DFT results

## amorphous SiO2 with 4.1 OH/nm², reaction O-H* + Mo(C6H6)2 → O-Mo(C6H6)(C6H6·H)* at a full inhibitor layer of acetic acid (bound by AcOH + OH* → C2H3O2* + H2O; 3.4 per nm²), 1.45 nm² periodic slab, gas held at 10 Pa
transition-state theory on r2SCAN+rVV10 results
remark: not checked against measurements; a structure isn't fully relaxed; one patch of a glass that a learned potential made; the product can fall back, so it assumes a further step that takes 1 s; the slab has a lower form; with estimated vibrations
lg(r_net / s⁻¹) per site, competing pathways excluded, T = 150 °C: -29.5
lg(r_net / s⁻¹) per site, competing pathways excluded, T = 250 °C: -26.5
lg(r_net / s⁻¹) per site, competing pathways excluded, T = 350 °C: -24.5

## the reaction CH2CHCHCCH2* → CH2CCHCCH2* + H* on Si-terminated PtSi(011) (axes b < a < c)
harmonic transition-state theory on rev-vdW-DF2 results
remark: this method missed its lab check on barriers
log10 of the forward rate constant in s⁻¹ at 200 °C: -4.9
log10 of the forward rate constant in s⁻¹ at 300 °C: -1.8
log10 of the forward rate constant in s⁻¹ at 400 °C: 0.3
log10 of the reverse rate constant in s⁻¹ at 300 °C, per site at unit coverages: 2.4
log10 of the reactive sticking coefficient at 300 °C: 0.0

## Ga2O3 in the amorphous state, O atom (bonded to 3 Ga; 3.95 Å from the defect) at interstitial H (charge -1; as H on metal; nearest metals Ga at 1.5 Å, Ga at 2.9 Å, Ga at 2.9 Å, Ga at 3.0 Å and Ga at 3.0 Å)
r²SCAN results
remark: not checked against measurements; a learned potential made the glass; usually not the lowest form at this charge; includes a lasting rearrangement of the glass; without the cell's charged background, about 0.2 eV higher per unit of positive charge; with the core hole its sign may differ
initial-state contribution to the O 1s binding energy shift from the average over O atoms in the defect-free film: 0.44 eV
initial-state oxygen 1s core-electron binding energy minus that of the same atom without the defect: 0.06 eV

## CaF2-type nickel disilicide, Si-on-Ni antisite
r²SCAN results
remark: not checked against measurements
V_rel: 9.7 Å^3
slope of the defect formation energy versus biaxial strain in the (001) plane (tensile positive): -60 meV/%
strain derivative of the defect formation energy under uniaxial tension along [100]: -18 meV/%